PbZnS2 (P-6m2)
functional: rev-vdW-DF2
computed band gap Eg: 0.4 eV

WMo3S5Se3 (Pm)
functional: HSE06@PBE
computed band gap Eg: 1.2 eV

fluorite-type CoSi2, biaxial ε∥ = -1.5%, (111) plane
functional: AM05
computed band gap Eg: 0.0 eV

Mg6Sb3As (R-3m), external pressure of 2 GPa
functional: HSE06@PBE
computed band gap Eg: 0.7 eV